Computed values

Formula  Symmetry  Case  Functional  Result
GaN  P63mc  recoiling Ga atom, wurtzite structure, bonded to 4 N, 192-atom cell at 0 K, kicked about 3° off [000-1], 69° from pointing at a bonded neighbour, on a line that passes 0.2 Å from the N atom 3.2 Å ahead  r²SCAN molecular dynamics  maximum kinetic energy of any atom other than the PKA at a recoil energy of 11.9 eV 1.2 eV; maximum kinetic energy of any atom other than the PKA at a recoil energy of 14.3 eV 1.6 eV; maximum kinetic energy of any atom other than the PKA at a recoil energy of 17.2 eV 2.1 eV; maximum kinetic energy of any atom other than the PKA at a recoil energy of 20.6 eV 3.0 eV; maximum kinetic energy of any atom other than the PKA at a recoil energy of 24.8 eV 4.0 eV; maximum kinetic energy of any atom other than the PKA at a recoil energy of 29.7 eV 5.4 eV
AlN  #186  Al PKA, wurtzite lattice, 4 N nearest neighbours, simulation cell of 192 atoms at 0 K, initial velocity at roughly 3° to [0001] and 3° to the direction towards a bonded neighbour, along a line passing 0.1 Å from the N atom 1.9 Å in front  r²SCAN molecular dynamics  maximum kinetic energy of any atom other than the PKA at a recoil energy of 97.2 eV 72.5 eV; maximum kinetic energy of any atom other than the PKA at a recoil energy of 106 eV 79.7 eV